Computed values

orthorhombic ZrTiO₄(100) surface [Pmn2₁], 3.9 Å film
functional: GGA-PBEsol
E_vac − E_VBM: 7.60 eV

TiO₂-II(100) surface, 11.3 Å film
functional: r²SCAN
E_vac − E_VBM: 8.10 eV
experimental value: TiO2 (phase not stated): ionisation energy 7.3 eV

diamond cubic Si [Fd-3m], (111) surface, 9.4 Å film, hydrogen-capped
functional: GGA-PBE
E_vac − E_VBM: 4.84 eV

orthorhombic Sn₂SSe(100) surface [Pmn2₁], 4.1 Å film
functional: GGA-PBE
E_vac − E_VBM: 4.92 eV

orthorhombic InAlN₂(100) surface [Pna2₁], 14.4 Å film
functional: GGA-PBE
E_vac − E_VBM: 5.24 eV

15R-ZnS [R3m], (11-20) surface, 5.7 Å film
functional: DFT-LDA
E_vac − E_VBM: 6.19 eV
experimental value: ZnS (phase not stated): ionisation energy 7.6 eV

zinc-blende CdSe [F-43m], (110) surface, 6.4 Å film
functional: GGA-PBE
E_vac − E_VBM: 5.54 eV
experimental value: CdSe (phase not stated): ionisation energy 6.62 eV (single crystal, (110) face, 1x1 surface)

cubic diamond (C), (111) surface, 16.5 Å film, hydrogen-capped
functional: GGA-PBEsol
E_vac − E_VBM: 3.46 eV

Mo₃WP₄Br₄, ultrathin sheet
functional: HSE
remark: doubtful
E_vac − E_VBM: 3.78 eV

monoclinic Sc₃AlN₄(010) surface [C2/m], 6.2 Å film
functional: HSEsol
E_vac − E_VBM: 4.05 eV

monoclinic In₂Hf₂O₇(010) surface [C2/m], 9.0 Å film
functional: GGA-PBEsol
E_vac − E_VBM: 7.10 eV

rhombohedral InAlAsSb(112̄0) surface [R3m], 8.6 Å film
functional: GGA-PBEsol
E_vac − E_VBM: 4.94 eV

rhombohedral Al₂PAs(112̄0) surface [R3m], 9.9 Å film
functional: HSE
E_vac − E_VBM: 5.96 eV

3C-SiC(110) surface, 6.2 Å film, hydrogen-capped
functional: GGA-PBE
E_vac − E_VBM: 5.17 eV

α-SnO [P4/nmm], sheet, 2 layers
functional: rev-vdW-DF2
E_vac − E_VBM: 4.77 eV
experimental value: SnO (P4/nmm): ionisation energy 4.65 eV (film, p-type, measured in air, photoelectron spectroscopy in air)

α-PbO2 [Pbcn], (100) surface, 7.6 Å film
functional: GGA-PBE
E_vac − E_VBM: 7.80 eV

trigonal Cd₂In₂O₅ [P3̄m1], ultrathin sheet, 2 layers
functional: vdW-DF-cx
E_vac − E_VBM: 7.79 eV

orthorhombic Sn₃ZnO₄ [Pmm2], ultrathin sheet, 2 layers
functional: PBE+D3(BJ)
remark: doubtful
E_vac − E_VBM: 4.64 eV

rhombohedral InSe [R3m], ultrathin sheet, 2 layers
functional: DFT-LDA
E_vac − E_VBM: 5.77 eV

monoclinic Mg₂ZnO₃(100) surface [P2₁/m], 5.1 Å film
functional: HSE06@PBE
E_vac − E_VBM: 7.73 eV

In2AlSb2As [Imm2], (100) surface, 6.6 Å film
functional: HSE
E_vac − E_VBM: 5.06 eV

GeBiInTe4, sheet, under +1% of biaxial strain in its plane
functional: DFT-LDA
remark: doubtful
E_vac − E_VBM: 5.25 eV

monoclinic BiSbTe₃ [P2/m], ultrathin sheet, 1 layer
functional: DFT-LDA
E_vac − E_VBM: 5.17 eV

2H-MoTe₂ [P6₃/mmc], ultrathin sheet, 4 layers
functional: rev-vdW-DF2
E_vac − E_VBM: 5.01 eV
experimental value: MoTe2 (P63/mmc): ionisation energy 4.9 eV ((0001) face, photoemission)

tetragonal Ga₃As₂Sb(100) surface [I4̄m2], 10.3 Å film
functional: PBE+D3(BJ)
E_vac − E_VBM: 4.61 eV

orthorhombic Si₃Ge₂Sn(100) surface [Imm2], 8.1 Å film, hydrogen-capped
functional: GGA-PBEsol
E_vac − E_VBM: 4.47 eV

orthorhombic PbBr₂ [Cmce], ultrathin sheet, 1 layer
functional: GGA-PBE
E_vac − E_VBM: 7.00 eV

rhombohedral InTe [R3m], ultrathin sheet, 2 layers
functional: HSE06@PBE
E_vac − E_VBM: 5.24 eV

zincblende CdO(110) surface, 3.6 Å film
functional: GGA-PBE
E_vac − E_VBM: 5.70 eV

rhombohedral MnBi₂Te₄ [R3̄m], ultrathin sheet, 2 layers
functional: LAK
E_vac − E_VBM: 4.59 eV

rhombohedral CdCl₂ [R3̄m], ultrathin sheet, 4 layers
functional: PBE+D3(BJ)
E_vac − E_VBM: 7.94 eV

hexagonal AlInO₃(101̄0) surface [P6₃/mmc], 8.5 Å film
functional: HSE06@PBE
E_vac − E_VBM: 6.95 eV